First-principles data

We ran PET-OMat-S (machine-learned potential) on Ga3AlP2Sb2 in No. 156 and found that its formation energy is -0.21 eV per atom.
When Sr3CdS4 in No. 221 is calculated with PBEsol, the formation energy is -1.74 eV per atom.
When Ta2W3Mo2 in No. 166 is calculated with r²SCAN+SOC, the formation energy is -0.13 eV per atom.
When Zr2MnZn3 in No. 166 is calculated with OFR2 (remark: doubtful: it includes the strain energy of another functional's geometry), the formation energy is -0.29 eV per atom.
When Be2Cd3Te5 in No. 119 is calculated with PET-OMat-S (machine-learned potential), the formation energy is -0.37 eV per atom.
We ran SOGGA11 on Ba3PtO4 in No. 139 and found that its formation energy is -1.60 eV per atom.
We ran r2SCAN on ScRhH6 in No. 166 and found that its formation energy is -0.29 eV per atom.
When Mg4SnSiO8 in No. 216 is calculated with SCAN, the formation energy is -2.81 eV per atom.
We ran LAK on Ca2OS in No. 166 and found that its formation energy is -2.72 eV per atom.
We ran PBEsol on Al4Ga4P3As4Sb in Pm and found that its formation energy is -0.36 eV per atom.
When SrBi2S4 in No. 166 is calculated with r²SCAN+rVV10+SOC, the formation energy is -0.96 eV per atom.
We ran RPA@r²SCAN on NiCu3Ag in Cm and found that its formation energy is 0.09 eV per atom.
When KAlGeO4 in I-4 is calculated with SevenNet-0+D3(BJ) (machine-learned potential), the formation energy is -2.34 eV per atom.
We ran SevenNet-0 (machine-learned potential) on MgHfIr2 in No. 225 and found that its formation energy is -0.80 eV per atom.
We ran PET-OMat-S (machine-learned potential) on Mn3BiI3 in No. 6 (remark: not the ground state) and found that its formation energy is -0.06 eV per atom.
When BaFe2Sb2 in No. 139 is calculated with r2SCAN (remark: not the ground state; doubtful: it relaxed to a cell whose proportions differ from the given one's by over 8%), the formation energy is -0.31 eV per atom.
We ran AM05 on Sc2RuNi in No. 123 and found that its formation energy is -0.52 eV per atom.
We ran PET-MAD-S 1.6 (machine-learned potential) on MgLa2Zn3Al4 in P-4m2 and found that its formation energy is -0.42 eV per atom.
We ran r2SCAN on InGaSTe2 in No. 9 and found that its formation energy is -0.53 eV per atom.
When Rb2PbCd2Se4 in No. 12 is calculated with r²SCAN+rVV10, the formation energy is -0.98 eV per atom.
When HfWPtS6 in No. 156 is calculated with r²SCAN+rVV10, the formation energy is -0.97 eV per atom.
When BaCuSn3 in I4mm is calculated with LDA (remark: doubtful: it includes the strain energy of another functional's geometry), the formation energy is -0.44 eV per atom.
When TaCo2P2 in P-3m1 is calculated with MS0, the formation energy is -0.52 eV per atom.
When InScCu4 in F-43m is calculated with HSE06, the formation energy is -0.31 eV per atom.
We ran LDA on Mg2SnGeSe6 in No. 146 (remark: doubtful: it includes the strain energy of another functional's geometry) and found that its formation energy is -0.58 eV per atom.
We ran PBEsol on Ba2CrNbS5O in I4mm (remark: not the ground state) and found that its formation energy is -1.58 eV per atom.
We ran PBEsol on ZrAgGa in No. 107 and found that its formation energy is -0.31 eV per atom.
Measurements on CdF2 (C1 (fluorite), Fm-3m) find a formation enthalpy of -700.4 kJ/mol (298.15 K). When CdF2 in No. 62 is calculated with r2SCAN, the formation energy is -2.47 eV per atom.
We ran PET-OMAD-S+D3(BJ) (machine-learned potential) on SrCaNCl in R-3m and found that its formation energy is -1.75 eV per atom.
We ran SCAN+rVV10 on LaPtIrP2 in No. 119 and found that its formation energy is -0.96 eV per atom.
We ran LDA on KMg2Cd2P3 in No. 166 and found that its formation energy is -0.46 eV per atom.
When TiCoNiAl in No. 47 is calculated with r2SCAN, the formation energy is -0.48 eV per atom.